Relaxed structures from a DFT study of an O vacancy holding one H in amorphous In-Y oxide (In:Y = 5:1)

They can include metastable forms and reference structures, such as a clean host or a free molecule. Learned potentials proposed many of the starting structures, and made any amorphous part.

A periodic cell (In50O90Y10), relaxed in r2SCAN:
150
Lattice="12.629 0 0 0 12.629 0 0 0 12.629" pbc="T T T"
O 2.986 7.399 0.15
In 6.952 6.842 0.526
O 1.095 12.436 0.499
O 9.345 3.894 0.562
O 11.843 5.152 0.699
O 12.177 8.105 0.653
In 0.161 10.272 0.672
In 1.075 4.087 0.774
O 9.283 7.146 0.795
O 5.706 8.412 0.803
O 10.919 1.334 1.065
O 3.119 3.637 1.074
O 7.33 11.979 1.123
Y 3.19 11.936 1.213
In 3.614 5.735 1.307
In 9.2 0.244 1.387
In 3.809 8.858 1.472
O 2.046 9.943 1.535
In 6.854 10.001 1.49
O 5.666 2.898 1.715
In 7.623 3.657 1.666
In 10.89 3.511 1.91
In 12.57 0.557 2.05
In 6.176 0.758 2.089
O 1.534 5.767 2.083
O 7.262 5.72 2.226
O 0.336 2.786 2.287
In 12.191 6.708 2.319
O 4.896 10.665 2.279
O 8.042 1.692 2.442
O 4.177 0.848 2.451
O 12.282 10.877 2.609
In 9.101 6.97 2.855
O 7.98 8.928 2.861
In 3.909 2.952 2.979
O 10.611 5.378 3.092
O 4.085 5.217 3.268
O 3.176 8.203 3.421
O 10.777 8.107 3.497
O 2.514 11.733 3.498
O 9.736 12.063 3.473
Y 1.465 9.733 3.788
O 10.773 2.747 3.917
In 10.683 10.168 3.869
O 7.963 3.866 3.969
O 6.42 0.051 4.141
O 0.053 0.645 4.093
In 2.309 6.214 4.068
O 0.613 7.505 4.065
Y 6.261 5.357 4.314
In 4.558 11.488 4.328
In 0.36 3 4.419
O 2.505 2.349 4.465
O 5.34 3.186 4.546
In 7.283 2.055 4.704
O 8.344 6.6 4.746
O 5.71 7.379 4.655
In 9.809 4.361 4.865
In 7.372 8.613 4.864
In 1.914 0.384 5
In 10.811 0.866 5.046
O 1.002 4.839 5.03
In 8.033 11.729 5.068
O 12.326 9.756 5.318
O 9.071 9.972 5.298
In 4.155 8.45 5.371
O 5.81 10.087 5.42
In 11.793 7.454 5.602
O 2.949 10.168 5.595
O 8.835 0.954 5.741
O 3.854 0.218 5.983
In 4.149 2.432 6.108
O 3.023 6.653 6.072
O 12.116 2.193 6.199
O 10.766 5.618 6.216
O 6.202 1.787 6.546
O 8.942 3.667 6.73
O 6.775 5.473 6.684
In 8.773 6.509 6.806
O 10.785 11.897 6.762
O 1.176 12.429 6.943
O 7.642 8.352 7.034
Y 1.469 5.015 7.117
O 10.372 8.097 7.062
In 12.586 10.675 7.144
O 2.382 2.858 7.242
O 7.57 11.417 7.206
O 0.407 7.125 7.497
In 3.036 11.443 7.469
In 7.041 3.468 7.606
O 4.523 8.24 7.579
Y 9.326 9.945 7.649
O 4.896 3.912 7.651
In 4.993 6.096 7.653
In 6.132 9.656 7.728
In 6.171 0.241 7.96
In 9.548 0.483 7.96
In 2.351 7.859 8.028
Y 0.37 1.723 8.107
O 1.79 9.899 8.212
Y 10.318 4.056 8.397
O 12.588 4.084 8.393
O 4.886 11.204 8.44
O 7.828 1.297 8.642
O 3.022 5.824 8.665
O 11.54 9.767 8.717
O 9.373 6.17 8.816
O 10.79 1.886 8.852
In 11.338 7.561 8.929
In 3.583 2.999 9.059
O 4.832 1.337 9.204
O 7.536 9.483 9.404
O 7.821 3.703 9.534
O 9.592 11.481 9.48
O 5.879 6.479 9.621
O 2.479 12.153 9.747
O 1.706 2.503 9.834
In 7.959 7.48 9.85
O 2.437 8.037 10.203
O 12.34 0.279 10.382
In 0.382 4.285 10.44
In 2.33 10.136 10.422
In 11.488 11 10.423
O 12.156 6.416 10.516
O 10.823 3.931 10.631
O 9.948 8.076 10.6
In 4.462 12.34 10.566
In 7.555 1.678 10.652
O 4.377 4.039 10.674
In 6.483 4.71 10.744
O 6.532 12.402 10.655
Y 3.755 6.286 10.804
In 8.063 11.069 10.877
In 1.536 0.96 11.291
Y 10.924 1.809 11.294
O 0.487 9.754 11.274
O 7.913 6.097 11.456
O 1.785 5.32 11.633
O 9.052 0.682 11.744
In 0.946 7.408 11.773
Y 10.184 5.623 11.856
O 3.742 10.78 11.883
O 0.297 2.662 12.015
O 6.672 2.96 11.987
O 3.602 1.024 12.105
In 4.605 2.849 12.436
O 8.08 9.658 12.371
O 5.237 5.655 12.534
In 10.023 8.855 12.542
O 10.83 10.782 12.463

A periodic cell (HIn50O89Y10, charge +1), relaxed in r2SCAN:
150
Lattice="12.629 0 0 0 12.629 0 0 0 12.629" pbc="T T T"
O 9.547 3.87 0.382
O 12.017 5.612 0.419
In 6.89 6.879 0.462
O 5.638 8.471 0.56
O 1.107 12.486 0.623
O 9.21 7.232 0.667
H 3.192 7.309 0.714
O 12.063 8.296 0.705
In 0.138 10.345 0.719
In 0.966 4.12 0.847
In 9.279 0.015 0.892
O 10.966 1.225 0.994
O 3.045 3.568 1.182
In 3.618 5.647 1.337
In 6.828 10.001 1.312
Y 3.218 11.924 1.293
In 7.64 3.655 1.378
In 3.843 8.864 1.555
O 2.046 9.933 1.585
O 5.665 2.854 1.758
O 7.638 11.795 1.794
O 8.323 1.738 1.851
In 10.652 3.18 2.003
O 7.274 5.646 2.071
O 1.513 5.803 2.075
In 12.491 0.494 2.169
In 6.469 0.85 2.187
O 0.172 2.838 2.325
In 12.128 6.749 2.314
O 4.928 10.613 2.254
O 4.412 0.69 2.645
In 9.069 6.952 2.722
O 7.883 8.783 2.68
O 12.319 10.9 2.683
O 10.578 5.298 2.898
In 3.982 2.877 3.053
O 4.077 5.151 3.289
O 3.114 8.183 3.443
O 10.722 8.064 3.512
O 7.944 3.74 3.783
O 2.654 11.57 3.773
O 9.98 12.153 3.768
Y 1.424 9.661 3.869
In 10.706 10.161 3.885
O 10.724 2.722 4.058
In 2.288 6.169 4.068
O 0.568 7.446 4.074
O 0.17 0.707 4.183
Y 6.254 5.337 4.191
In 4.757 11.722 4.222
O 6.609 0.317 4.288
O 5.724 7.406 4.393
O 2.569 2.285 4.522
In 0.342 2.976 4.466
O 8.367 6.462 4.641
O 5.367 3.214 4.67
In 9.71 4.465 4.734
In 7.337 8.66 4.696
In 8.212 11.83 4.996
In 1.993 0.341 5.139
In 7.398 2.237 5.078
O 1.059 4.777 5.092
In 10.881 0.85 5.222
In 4.205 8.489 5.229
O 9.024 9.935 5.183
O 5.65 10.116 5.281
O 12.236 9.696 5.358
In 11.722 7.42 5.592
O 8.876 0.984 5.989
O 3.126 6.562 6.012
O 2.511 9.659 5.957
O 3.95 0.149 6.191
In 4.114 2.498 6.17
O 10.703 5.565 6.197
O 12.139 2.199 6.296
O 8.707 3.689 6.586
O 6.591 5.584 6.556
In 8.666 6.547 6.727
O 6.181 1.946 6.795
O 7.594 8.384 6.837
O 10.76 11.873 6.853
O 7.465 11.361 7.018
O 1.183 12.374 7.042
O 10.312 8.035 7.121
In 12.56 10.671 7.144
Y 1.522 5.019 7.176
O 2.37 2.749 7.344
O 0.391 7.15 7.357
O 4.548 8.311 7.439
In 2.306 8.081 7.528
In 6.865 3.789 7.636
In 4.838 6.203 7.579
In 6.117 9.685 7.602
Y 9.301 9.936 7.562
O 4.699 4.032 7.732
In 6.019 0.189 7.812
In 2.98 11.424 7.75
In 9.437 0.455 8.068
Y 0.332 1.717 8.221
Y 10.326 4.093 8.203
O 12.618 4.064 8.382
O 1.848 9.827 8.568
O 4.909 11.173 8.569
O 9.02 5.989 8.702
O 2.879 6.202 8.658
O 11.579 9.795 8.724
O 10.625 1.949 8.811
In 11.447 7.684 8.9
O 7.642 0.41 9.085
In 3.598 2.835 9.152
O 7.515 9.462 9.264
O 5.003 1.318 9.437
O 9.615 11.343 9.443
O 7.561 3.417 9.517
O 5.802 6.455 9.55
In 7.898 7.453 9.784
O 1.695 2.517 9.929
O 2.49 12.173 9.86
O 12.193 6.413 10.348
O 12.271 0.476 10.365
O 10.782 4.071 10.441
In 0.384 4.322 10.438
In 11.434 11.178 10.436
O 9.93 7.96 10.552
In 7.864 11.196 10.594
In 7.223 1.607 10.709
O 4.303 4.017 10.704
In 6.391 4.716 10.699
Y 3.654 6.306 10.723
In 2.26 10.075 10.654
In 4.437 12.311 10.736
O 2.379 8.04 11.143
Y 10.774 2.039 11.267
O 0.316 10.06 11.304
In 1.446 1.01 11.416
O 7.837 6.068 11.401
O 9.01 0.73 11.536
O 6.367 12.383 11.491
O 1.837 5.321 11.713
Y 10.152 5.7 11.752
O 0.181 2.798 12.027
In 0.65 7.18 11.967
O 3.685 10.78 12.032
O 6.635 3.081 12.056
O 3.516 1.048 12.224
O 8.047 9.852 12.189
In 9.935 8.974 12.432
In 4.539 2.861 12.497
O 5.144 5.701 12.487
O 10.692 10.962 12.599

A periodic cell (HIn50O89Y10, charge +1), relaxed in HSE06:
150
Lattice="12.629 0 0 0 12.629 0 0 0 12.629" pbc="T T T"
O 9.537 3.89 0.43
O 12.015 5.596 0.429
In 6.87 6.85 0.467
O 5.645 8.448 0.61
O 1.124 12.503 0.626
O 9.211 7.244 0.675
H 3.201 7.296 0.733
O 12.094 8.275 0.701
In 0.145 10.318 0.716
In 0.977 4.119 0.843
In 9.253 0.076 0.87
O 10.958 1.234 1.017
O 3.053 3.577 1.188
In 6.835 9.989 1.31
Y 3.219 11.91 1.293
In 7.627 3.644 1.388
In 3.621 5.648 1.363
In 3.852 8.853 1.587
O 2.064 9.935 1.583
O 7.606 11.819 1.687
O 5.655 2.832 1.756
O 8.291 1.741 1.878
In 10.677 3.212 2.013
O 7.27 5.633 2.071
O 1.507 5.792 2.082
In 12.488 0.475 2.151
In 6.453 0.837 2.201
O 0.169 2.856 2.321
In 12.123 6.744 2.318
O 4.932 10.606 2.252
O 4.407 0.67 2.656
In 9.064 6.967 2.729
O 7.887 8.803 2.691
O 12.3 10.891 2.655
O 10.567 5.317 2.911
In 3.983 2.87 3.057
O 4.072 5.14 3.299
O 3.104 8.151 3.437
O 10.718 8.076 3.5
O 7.93 3.74 3.824
O 2.654 11.54 3.801
O 9.976 12.147 3.791
Y 1.422 9.63 3.868
In 10.694 10.16 3.875
O 10.732 2.751 4.062
In 2.271 6.152 4.076
O 0.547 7.425 4.08
O 0.172 0.699 4.154
Y 6.251 5.337 4.206
In 4.746 11.704 4.224
O 6.619 0.286 4.285
O 5.724 7.405 4.377
O 2.568 2.266 4.515
In 0.361 2.966 4.453
O 8.357 6.466 4.637
O 5.352 3.198 4.674
In 9.697 4.473 4.744
In 7.316 8.671 4.689
In 8.23 11.84 5.031
In 1.983 0.327 5.134
In 7.376 2.219 5.072
O 1.058 4.758 5.1
In 10.874 0.873 5.192
In 4.192 8.453 5.223
O 9.012 9.94 5.175
O 12.219 9.704 5.339
O 5.618 10.1 5.275
In 11.72 7.432 5.606
O 2.46 9.543 5.907
O 8.881 1.004 5.985
O 3.122 6.521 6.015
O 3.906 0.163 6.207
In 4.105 2.489 6.174
O 10.678 5.599 6.191
O 12.177 2.156 6.265
O 8.725 3.706 6.615
O 6.579 5.579 6.555
In 8.655 6.565 6.717
O 6.18 1.938 6.787
O 7.593 8.399 6.812
O 10.722 11.873 6.838
O 7.454 11.353 7.021
O 1.174 12.357 7.045
In 12.512 10.708 7.096
Y 1.521 5.039 7.173
O 10.323 8.058 7.152
O 2.375 2.779 7.348
O 0.396 7.166 7.363
O 4.568 8.28 7.407
In 2.319 8.087 7.519
Y 9.269 9.935 7.549
In 6.87 3.785 7.623
In 4.833 6.184 7.591
In 6.095 9.682 7.58
O 4.713 4.018 7.737
In 6.049 0.2 7.835
In 2.975 11.515 7.842
In 9.472 0.471 8.071
Y 0.335 1.76 8.208
Y 10.309 4.127 8.221
O 12.609 4.08 8.38
O 4.932 11.19 8.547
O 2.018 9.815 8.61
O 8.974 5.991 8.68
O 2.88 6.203 8.659
O 11.665 9.826 8.73
O 10.649 1.974 8.796
In 11.474 7.725 8.912
O 7.685 0.453 9.061
In 3.599 2.842 9.152
O 7.505 9.435 9.241
O 4.982 1.312 9.415
O 9.622 11.329 9.445
O 7.526 3.425 9.513
O 5.787 6.444 9.563
In 7.898 7.439 9.788
O 1.696 2.519 9.921
O 2.503 12.2 9.887
O 12.194 6.432 10.347
O 12.273 0.481 10.367
In 0.371 4.329 10.433
In 11.454 11.182 10.441
O 10.772 4.084 10.458
O 9.927 7.959 10.543
In 7.857 11.148 10.56
In 7.255 1.618 10.701
O 4.302 4.009 10.708
In 6.382 4.715 10.701
Y 3.643 6.283 10.724
In 2.304 10.047 10.681
In 4.448 12.339 10.75
O 2.389 8.016 11.188
Y 10.812 2.043 11.253
O 0.363 10.11 11.312
In 1.456 1.011 11.406
O 7.826 6.07 11.409
O 6.403 12.38 11.407
O 9.036 0.803 11.539
O 1.819 5.304 11.698
Y 10.147 5.694 11.795
O 0.194 2.804 12.02
In 0.655 7.154 11.974
O 3.712 10.802 12.025
O 6.63 3.076 12.053
O 3.53 1.06 12.225
O 8.023 9.83 12.166
In 9.911 8.973 12.41
In 4.539 2.872 12.502
O 5.125 5.691 12.494
O 10.692 10.929 12.562

A periodic cell (In50O90Y10), relaxed in HSE06:
150
Lattice="12.629 0 0 0 12.629 0 0 0 12.629" pbc="T T T"
O 2.986 7.38 0.167
In 6.918 6.817 0.526
O 1.109 12.447 0.511
O 9.333 3.913 0.627
O 11.842 5.133 0.709
O 12.208 8.084 0.651
In 0.169 10.243 0.68
In 1.075 4.083 0.776
O 9.283 7.156 0.79
O 5.704 8.404 0.812
O 10.936 1.344 1.094
O 3.12 3.637 1.077
Y 3.196 11.928 1.203
O 7.368 11.974 1.214
In 3.603 5.725 1.314
In 9.194 0.305 1.383
In 3.808 8.846 1.482
O 2.063 9.948 1.537
In 6.85 9.999 1.475
O 5.681 2.894 1.703
In 7.622 3.668 1.723
In 10.904 3.524 1.934
In 12.583 0.555 2.05
In 6.184 0.751 2.12
O 1.523 5.754 2.093
O 7.254 5.726 2.229
O 0.339 2.795 2.292
In 12.193 6.717 2.322
O 4.9 10.661 2.273
O 4.186 0.859 2.403
O 8.031 1.703 2.481
O 12.306 10.866 2.607
O 7.955 8.919 2.844
In 9.105 6.998 2.85
In 3.928 2.948 2.972
O 10.606 5.404 3.087
O 4.075 5.216 3.266
O 3.164 8.197 3.419
O 10.778 8.135 3.474
O 2.547 11.729 3.513
O 9.788 12.093 3.501
Y 1.481 9.737 3.79
O 10.792 2.782 3.937
In 10.714 10.184 3.873
O 7.958 3.877 3.996
O 0.071 0.648 4.082
In 2.296 6.209 4.071
O 0.603 7.502 4.07
O 6.43 0.048 4.171
Y 6.259 5.376 4.316
In 4.567 11.468 4.336
In 0.389 3 4.414
O 2.525 2.337 4.456
O 5.34 3.183 4.544
O 5.7 7.385 4.635
In 7.289 2.064 4.719
O 8.334 6.614 4.729
In 7.356 8.626 4.833
In 9.81 4.386 4.862
In 1.927 0.38 4.997
In 10.828 0.889 5.041
O 1.024 4.824 5.046
In 8.09 11.764 5.051
O 12.341 9.768 5.328
O 9.076 9.988 5.262
In 4.141 8.429 5.367
O 5.782 10.06 5.41
In 11.806 7.471 5.613
O 2.955 10.156 5.596
O 8.857 0.981 5.743
O 3.862 0.223 5.985
In 4.151 2.442 6.104
O 3.001 6.66 6.066
O 12.153 2.179 6.179
O 10.754 5.661 6.183
O 6.223 1.827 6.559
O 8.946 3.711 6.74
O 6.752 5.5 6.677
In 8.775 6.537 6.779
O 10.777 11.896 6.783
O 1.187 12.423 6.937
O 7.657 8.378 6.974
Y 1.474 5.03 7.126
O 10.387 8.113 7.071
O 2.397 2.874 7.245
In 12.592 10.682 7.153
O 7.567 11.409 7.171
O 0.409 7.131 7.506
In 3.043 11.435 7.464
In 7.034 3.522 7.59
O 4.526 8.224 7.569
Y 9.326 9.95 7.606
O 4.888 3.916 7.657
In 4.984 6.094 7.673
In 6.124 9.649 7.67
In 6.176 0.246 7.913
In 9.567 0.471 7.994
In 2.351 7.864 8.04
Y 0.384 1.748 8.086
O 1.804 9.896 8.21
Y 10.299 4.059 8.42
O 12.58 4.094 8.395
O 4.909 11.209 8.399
O 7.833 1.208 8.688
O 3.021 5.849 8.661
O 11.548 9.784 8.724
O 10.807 1.89 8.844
O 9.345 6.172 8.779
In 11.33 7.579 8.935
In 3.594 2.967 9.062
O 4.845 1.312 9.188
O 7.485 9.41 9.362
O 7.794 3.676 9.51
O 9.561 11.444 9.505
O 5.877 6.447 9.629
O 2.49 12.137 9.738
O 1.705 2.484 9.816
In 7.953 7.429 9.846
O 2.441 8.038 10.216
O 12.324 0.259 10.419
In 0.364 4.29 10.438
In 2.33 10.136 10.428
In 11.474 10.989 10.439
O 12.138 6.433 10.515
O 10.81 3.938 10.642
O 9.913 8.085 10.576
In 4.46 12.344 10.558
In 7.545 1.635 10.671
O 4.355 4.03 10.671
In 6.472 4.68 10.737
Y 3.74 6.267 10.813
In 7.968 10.95 10.777
O 6.52 12.368 10.763
In 1.531 0.954 11.281
Y 10.942 1.816 11.3
O 0.5 9.761 11.281
O 7.897 6.073 11.469
O 1.76 5.323 11.622
O 9.074 0.811 11.806
In 0.943 7.403 11.763
O 6.628 2.934 11.943
Y 10.17 5.595 11.912
O 3.739 10.793 11.868
O 0.312 2.676 12
O 3.587 1.032 12.076
In 4.592 2.841 12.437
O 8.056 9.662 12.352
O 5.214 5.646 12.533
In 9.99 8.85 12.515
O 10.848 10.729 12.466

A periodic cell (HIn50O89Y10, net moment 1 μB), relaxed in r2SCAN:
150
Lattice="12.629 0 0 0 12.629 0 0 0 12.629" pbc="T T T"
In 7.05 7.093 0.436
O 1.131 12.395 0.533
O 9.365 3.86 0.59
O 12.132 8.159 0.634
O 11.849 5.171 0.683
In 0.172 10.282 0.693
In 1.156 4.262 0.818
O 9.366 7.116 0.782
O 5.516 8.425 0.979
O 10.989 1.364 1.112
O 3.119 3.7 1.126
Y 3.275 11.835 1.124
O 7.602 11.762 1.133
In 9.255 0.314 1.378
In 3.491 8.306 1.447
In 4.349 5.495 1.508
In 7.603 3.683 1.635
O 2.122 9.89 1.551
In 6.796 9.916 1.576
O 4.412 1.192 1.825
O 5.55 3.742 1.786
In 10.959 3.542 1.911
O 1.509 5.993 2.039
In 0.038 0.622 2.064
In 6.236 0.326 2.156
O 7.251 5.866 2.154
O 0.407 2.852 2.3
In 12.162 6.775 2.317
O 7.839 1.654 2.366
O 5.121 11.055 2.353
O 12.341 10.878 2.634
In 9.086 6.941 2.845
O 7.965 8.866 2.899
In 3.924 2.949 3.025
O 10.629 5.382 3.098
O 10.755 8.11 3.478
O 3.151 8.254 3.524
O 2.684 11.845 3.454
O 4.01 5.155 3.568
O 9.793 12.094 3.552
Y 1.496 9.793 3.818
O 10.793 2.731 3.91
O 8.006 3.844 3.909
In 10.715 10.165 3.883
In 2.251 6.236 4.036
O 0.105 0.662 4.112
O 0.598 7.578 4.105
O 6.449 0.019 4.268
Y 6.291 5.304 4.318
In 0.382 2.99 4.428
O 2.554 2.313 4.482
O 5.387 3.078 4.544
In 4.599 11.409 4.483
In 7.303 2.038 4.685
O 5.72 7.318 4.713
O 8.37 6.539 4.761
In 9.83 4.348 4.854
In 7.399 8.549 4.908
In 1.962 0.368 5.021
O 0.981 4.841 5.02
In 10.84 0.872 5.08
In 8.139 11.734 5.119
O 12.344 9.803 5.32
O 9.086 9.928 5.317
In 4.151 8.393 5.416
O 5.82 9.986 5.49
In 11.805 7.424 5.623
O 3 10.217 5.597
O 8.858 0.99 5.774
O 3.897 0.218 6.055
O 2.926 6.692 6.105
O 12.119 2.222 6.22
In 4.193 2.43 6.156
O 10.798 5.574 6.231
O 6.261 1.804 6.574
O 6.763 5.4 6.665
O 8.935 3.709 6.76
In 8.779 6.423 6.812
O 10.755 11.889 6.812
O 1.163 12.428 6.922
O 10.366 8.07 7.044
Y 1.49 4.975 7.103
O 7.658 8.278 7.088
In 12.565 10.681 7.159
O 7.592 11.379 7.216
O 2.408 2.822 7.267
O 0.375 7.081 7.533
In 3.018 11.461 7.525
O 4.515 8.19 7.602
In 7.057 3.445 7.688
O 4.901 3.868 7.712
In 5.012 6.05 7.65
In 6.11 9.602 7.728
Y 9.309 9.895 7.694
In 6.179 0.218 7.899
In 9.536 0.441 8.045
In 2.329 7.82 8
Y 0.402 1.7 8.11
O 1.77 9.861 8.164
Y 10.406 4.032 8.354
O 0.007 4.065 8.41
O 4.914 11.189 8.44
O 7.805 1.197 8.742
O 3.033 5.75 8.652
O 11.519 9.781 8.722
O 9.384 6.108 8.817
O 10.816 1.857 8.851
In 11.296 7.55 8.91
In 3.606 2.951 9.134
O 4.887 1.3 9.214
O 7.416 9.402 9.423
O 5.896 6.376 9.577
O 9.486 11.411 9.585
O 2.462 12.12 9.629
O 7.697 3.603 9.665
O 1.694 2.481 9.84
In 7.916 7.387 9.795
O 2.422 8.009 10.168
O 12.314 0.247 10.442
In 2.275 10.117 10.359
In 0.385 4.262 10.469
O 12.054 6.404 10.511
O 9.882 8.203 10.491
In 11.407 10.985 10.457
In 4.447 12.286 10.499
O 10.833 3.914 10.6
Y 3.686 6.185 10.738
In 7.492 1.611 10.751
O 4.33 3.947 10.831
In 6.424 4.664 10.887
In 7.905 10.853 10.916
O 6.493 12.327 10.927
In 1.488 0.969 11.316
Y 10.935 1.836 11.32
O 0.452 9.766 11.27
O 7.939 6.07 11.45
O 1.75 5.416 11.603
In 0.802 7.452 11.678
O 9.085 0.835 11.839
O 3.693 10.747 11.792
Y 10.15 5.55 11.867
O 3.501 0.936 11.975
O 0.332 2.721 12.068
O 6.601 2.852 12.171
O 5.304 5.963 12.32
O 7.904 9.317 12.371
In 10.017 8.826 12.503
O 10.776 10.761 12.503
In 4.554 2.627 12.626
H 2.53 7.692 12.59

A periodic cell (HIn50O89Y10, net moment 1 μB), relaxed in HSE06:
150
Lattice="12.629 0 0 0 12.629 0 0 0 12.629" pbc="T T T"
In 4.527 2.639 0.035
In 10.033 8.818 0.037
In 6.994 7.035 0.492
O 12.228 8.143 0.522
O 1.165 12.452 0.531
In 0.21 10.272 0.648
O 9.334 3.901 0.668
O 11.805 5.19 0.701
O 9.254 7.068 0.747
In 1.118 4.29 0.834
O 5.5 8.462 0.864
O 10.982 1.399 1.121
Y 3.275 11.852 1.119
O 3.076 3.702 1.151
O 7.619 11.793 1.251
In 9.221 0.408 1.372
In 3.506 8.307 1.447
O 2.154 9.901 1.528
In 6.774 9.942 1.501
In 4.279 5.489 1.56
In 7.56 3.697 1.668
O 4.401 1.203 1.846
O 5.506 3.753 1.82
In 10.938 3.603 1.952
In 0.004 0.6 2.054
O 1.429 6.008 2.083
In 6.216 0.336 2.203
O 7.212 5.844 2.212
O 0.362 2.918 2.321
In 12.107 6.851 2.258
O 5.11 11.066 2.349
O 7.801 1.684 2.392
O 12.407 10.98 2.548
O 10.647 8.446 2.725
In 9.066 6.999 2.824
O 7.761 8.762 2.849
In 3.89 2.951 3.055
O 10.616 5.495 3.169
O 3.063 8.228 3.523
O 2.683 11.861 3.469
O 3.921 5.138 3.622
O 9.855 12.147 3.553
Y 1.509 9.865 3.791
In 10.793 10.212 3.803
O 10.778 2.806 3.943
O 7.954 3.837 3.958
In 2.149 6.267 4.048
O 0.106 0.727 4.088
O 0.371 7.583 4.145
O 6.469 0 4.295
Y 6.251 5.293 4.325
In 0.361 3.039 4.442
O 2.516 2.347 4.511
In 4.598 11.405 4.488
O 5.368 3.051 4.563
In 7.294 2.022 4.72
O 8.414 6.561 4.761
O 5.679 7.274 4.764
In 9.75 4.373 4.867
In 7.343 8.547 4.863
In 1.934 0.39 5.021
In 10.85 0.906 5.062
O 0.878 4.911 5.127
In 8.208 11.736 5.073
O 9.121 9.908 5.185
O 12.415 10.051 5.206
In 4.112 8.375 5.41
O 5.788 9.953 5.464
O 3.019 10.216 5.577
O 8.876 0.982 5.758
In 11.964 7.064 5.825
O 3.879 0.222 6.028
O 2.776 6.784 6.09
O 12.151 2.193 6.219
In 4.213 2.401 6.176
O 10.739 5.45 6.335
O 6.27 1.791 6.606
O 6.795 5.41 6.694
O 8.925 3.64 6.791
In 8.763 6.473 6.823
O 10.735 11.846 6.823
O 1.179 12.425 6.931
O 10.459 8.022 7.005
O 7.707 8.333 6.988
In 12.586 10.673 7.131
Y 1.607 4.917 7.17
O 7.627 11.338 7.16
O 2.458 2.797 7.298
In 3.041 11.449 7.503
O 4.554 8.149 7.578
Y 9.377 9.895 7.558
In 7.059 3.443 7.698
O 4.91 3.868 7.723
In 5.092 6.053 7.73
O 0.399 6.981 7.666
In 6.143 9.581 7.686
In 6.243 0.181 7.897
In 2.352 7.811 8.011
In 9.585 0.422 8.066
Y 0.429 1.696 8.115
O 1.79 9.838 8.129
Y 10.429 4.021 8.332
O 0.049 4.04 8.41
O 4.962 11.174 8.38
O 3.098 5.786 8.648
O 11.535 9.755 8.701
O 7.852 1.119 8.775
O 10.856 1.85 8.843
O 9.357 6.132 8.811
In 11.253 7.555 8.971
O 4.959 1.276 9.228
In 3.658 2.891 9.165
O 7.444 9.327 9.385
O 5.907 6.372 9.643
O 9.522 11.364 9.561
O 2.54 12.088 9.577
O 7.612 3.54 9.682
O 1.727 2.457 9.841
In 7.95 7.368 9.897
O 2.457 8.013 10.171
In 2.324 10.124 10.341
In 11.437 10.962 10.446
O 12.332 0.24 10.461
In 0.368 4.269 10.469
O 12.074 6.37 10.492
In 4.479 12.286 10.504
O 10.806 3.915 10.591
O 9.909 8.088 10.632
In 7.463 1.58 10.763
O 4.318 3.938 10.84
Y 3.699 6.17 10.772
In 7.935 10.794 10.833
In 6.402 4.627 10.923
O 6.526 12.267 10.926
O 0.509 9.803 11.226
In 1.49 1 11.342
Y 10.947 1.841 11.313
O 7.894 6.012 11.49
O 1.745 5.415 11.604
In 0.836 7.448 11.608
O 3.708 10.775 11.787
O 9.086 0.9 11.853
Y 10.132 5.565 11.873
O 3.518 0.953 11.956
O 0.329 2.755 12.051
O 6.564 2.815 12.194
O 5.268 5.913 12.368
O 7.957 9.394 12.37
O 10.836 10.714 12.47
H 2.599 7.647 12.581
